DFT results

1. α-Al2O3 (R-3c), Cl on O's site next to a vacancy of O, charge 0, spin 1/2, about C1 symmetry, nucleus: Al with 5 O at 1.82 to 2.06 Å, 2.56 Å from the atom with the most spin: DD-PBE0 on HSE06 geometries (remark: the isotropic part lacks core polarization) ²⁷Al Fermi contact coupling A_iso 459 MHz, b(²⁷Al) = (A∥ − A_iso)/2 22.8 MHz
2. wurtzite AlN, defect pair of a substitutional oxygen impurity at the nitrogen site and a vacancy on the nitrogen sublattice (O_N–V_N), charge -1, spin 1/2, about Cs symmetry, nucleus: Al with 3 N at 1.91 to 1.95 Å, 2.65 Å from the atom with the most spin, mean of 2 alike: r2SCAN on HSE06 geometries (remark: the isotropic part lacks core polarization) ²⁷Al Fermi contact coupling A_iso 328 MHz, b(²⁷Al) = (A∥ − A_iso)/2 19.5 MHz
3. c-Si, defect pair of aluminum on a lattice site and a cobalt interstitial defect (Al_Si–Co_i), charge 0, spin 1, about C3v symmetry, nucleus: Al with 4 Si at 2.38 to 2.47 Å and 1 Co at 2.42 Å, part of the defect, 2.42 Å from the atom with the most spin: PBEsol on HSE06 geometries (remark: the isotropic part lacks core polarization) ²⁷Al Fermi contact coupling A_iso 2.81 MHz, b(²⁷Al) = (A∥ − A_iso)/2 -3.48 MHz
4. InGaZnO4 (P2/m), defect pair of a substitutional aluminum impurity at the gallium site and a substitutional nitrogen impurity at the oxygen site (Al_Ga–N_O), Ga and Zn ordered in rows, charge +2, spin 1/2, on the O site with 2 Ga and 2 Zn at a mean 1.99 Å, about Cs symmetry, nucleus: Al with 4 O at 1.76 to 2.04 Å and 1 N at 1.85 Å, part of the defect, 1.85 Å from the atom with the most spin: PBEsol on HSE06 geometries (remark: the isotropic part lacks core polarization) ²⁷Al Fermi contact coupling A_iso -12.9 MHz, b(²⁷Al) = (A∥ − A_iso)/2 0.82 MHz
5. beta-Si3N4, defect pair of a substitutional aluminum impurity at the silicon site and an oxygen interstitial defect (Al_Si–O_i), charge +1, spin 1, about C1 symmetry, nucleus: Al with 4 N at 1.79 to 1.95 Å and 1 O at 1.92 Å, part of the defect, 1.88 Å from the atom with the most spin: HSE06 hybrid DFT (remark: the isotropic part lacks core polarization) ²⁷Al Fermi contact coupling A_iso -23.6 MHz, b(²⁷Al) = (A∥ − A_iso)/2 -0.18 MHz
6. rutile TiO2 (P4_2/mnm), substitutional aluminum impurity at the titanium site (Al_Ti), charge +1, spin 1, about Cs symmetry, nucleus: Al with 6 O at 1.87 to 1.95 Å, part of the defect, 1.95 Å from the atom with the most spin: r2SCAN on HSE06 geometries (remark: the isotropic part lacks core polarization) ²⁷Al Fermi contact coupling A_iso -19.1 MHz, b(²⁷Al) = (A∥ − A_iso)/2 -0.48 MHz